Formula	Case	Functional	Remark	on-site force constant of W along the softest direction [eV/Å²]	Intermediate principal on-site spring constant k_mid of tungsten [eV/Å²]	on-site force constant of W along the stiffest direction [eV/Å²]
diamond (carbon)	point defect W_C, charge state -1, 1 unpaired electron	HSE06	rough, as its electronic state depends on the k-points; the force constants are rough	49.3	53.5	54.5